Crystal  System  Theory  Remark  Isotropic ¹¹⁵In hyperfine coupling a [MHz]  Axial ¹¹⁵In hyperfine coupling b (A∥ = a + 2b) [MHz]
cubic In2O3  O_{i}-Si_{In} pair, charge +2, spin 1/2, on the In site with 6 O at a mean 2.19 Å, about C1 symmetry, nucleus: In with 6 O at 2.11 to 2.21 Å, 2.6 Å from the atom with the most spin  DD-PBE0 on HSE06 geometries  the isotropic part lacks core polarization  -18.3  -0.58